Calculated properties

Compound, Symmetry, System, Theory, Remark, Result
TiSi2, Cmcm, 0.2 at.% excess Si, RPBE + transition-state theory with r2SCAN vibrations, the same calculation in r2SCAN missed its lab check on diffusion in compounds; leaves out a mechanism that could be faster; a lower path may exist, "diffusion activation energy Q of Ti along [100] for net transport, not tracer diffusion, at 300 °C 3.39 eV; lg D of Ti parallel to a at 100 °C, mass-transport diffusivity rather than tracer diffusivity, D in cm² s⁻¹ -46.3; lg D of Ti parallel to a at 300 °C, mass-transport diffusivity rather than tracer diffusivity, D in cm² s⁻¹ -30.3; lg D of Ti parallel to a at 400 °C, mass-transport diffusivity rather than tracer diffusivity, D in cm² s⁻¹ -25.9"
"SiMe3(NEt2) adsorbed on Si0.5Ge0.5(100)-(2×1), with one H on each dimer atom", -, "coverage 0.82 per nm², intact", r2SCAN+rVV10, one random arrangement of the alloy, shortest nonbonded N···H distance between adsorbate N and surface H 2.42 Å
gas-phase reaction CH3C(CH3)NC(CH3)O → CH3C(CH3)N + CH3CO, -, -, PBE0-D3(BJ), not checked against measurements, "reaction enthalpy Δ_rH at T = 298 K 318.6 kJ/mol; ΔS_rxn (298 K, 1 bar) 178 J/(mol K)"
α-Ge, -, "ruthenium at a substitutional site, with the pure elements as reservoirs", HSE06, an unsure finite-size correction; a hybrid suits this metal reservoir poorly; not checked against measurements, energy of defect formation with the Fermi level at the gap centre 1.14 eV; defect charge state q (E_F at midgap) 0.00 e; formation energy E_f of the defect with charge 0 for a Fermi level at the top of the valence band 1.14 eV; formation energy E_f of the defect with charge -1 for a Fermi level at the top of the valence band 1.71 eV
amorphous In-Ga-Zn oxide (In:Ga:Zn = 1:1:2), -, "O atom (of a hydroxyl; neighbours Ga at 2.07 Å (which has 5 O), In at 2.21 Å (6 O), In at 2.46 Å (5 O); H at 0.986 Å; 0.99 Å from the defect) at interstitial H (charge -1; as a hydroxyl; nearest metals Ga at 2.5 Å, In at 2.7 Å, Ga at 2.8 Å, In at 3.0 Å and Zn at 3.1 Å)", r2SCAN, "such values missed their lab check; a learned potential made the glass; the structure isn't a minimum in HSE06; metals trap two of the electrons, and in HSE06 such forms are almost never as stable as charge +1; includes a lasting rearrangement of the glass", oxygen-17 quadrupolar coupling C_Q -4.94 MHz; quadrupolar asymmetry parameter η_Q 0.48
zinc-blende BP, -, interstitial tungsten, G0W0@r2SCAN + r2SCAN relaxation energies, "a lower state may be missing; spin-orbit coupling matters here, and is left out; less sure for a partly filled d or f shell; not converged with the cell's size; not checked against measurements", (+1/+2) level relative to the valence band maximum 0.30 eV; (0/+1) level relative to the valence band maximum 0.88 eV
Mo 5-atom cluster supported on TiN(111) with a complete NH layer occupying the next layer of N sites, -, unreacted with the surface, RPBE, the same calculation in r2SCAN+rVV10 missed its lab check; rests on an intact structure that is metastable against reacting with the surface; an idealized termination, energy of the heaped or upright form less the flat-lying form -4.00 eV
SiCl3 on Rh(111), -, -, optB88-vdW//rev-vdW-DF2, the same calculation in rev-vdW-DF2 missed its lab check, E_f [HCl(g)/SiH4(g)/H2(g) reference] -4.27 eV
amorphous Hf2Si2O5N2, -, "reaction Si-O + HF → Si-F + H-O of one molecule with one Si-O bond, at one 1.59 Å bond picked as typical, with the attacked Si bonded to 2 O and 2 N, and the leaving O to 1 Si and 1 Hf at an angle of 171° to the bond, before the molecule comes", r2SCAN+rVV10, a learned potential made the glass, attacked-Si Bader charge 3.18 e; leaving O Bader charge -1.51 e
gas-phase dissociative electron attachment e⁻ + GaMe2(NHMe) → GaMe(NHMe)⁻ + CH3, -, -, PBE0-D3(BJ)//ωB97X-D3(BJ), not checked against measurements, thermochemical threshold E_th(0 K) 2.06 eV
adsorbed CHOH on β-phase Mo2N(001) with a mixed Mo–N termination, -, -, rev-vdW-DF2, "the program warned about an electronic state; some starts fell apart, so it may be short-lived", q_ads (Bader) -0.73 e; ΔΦ upon adsorption (1 adsorbate per 1.08 nm²) -0.38 eV; highest harmonic wavenumber of the adsorbate 3561 cm-1
B-Ta2O5, C2/c, Ag on Ta's site, DD-RSH-CAM, -, minimum Ag–O interatomic distance in charge state -2 2.03 Å; off-center displacement of Ag (charge state -2) 0.10 Å; minimum Ag–O interatomic distance in charge state -3 2.04 Å; off-center displacement of Ag (charge state -3) 0.09 Å; minimum Ag–O interatomic distance in charge state -4 2.21 Å; off-center displacement of Ag (charge state -4) 0.12 Å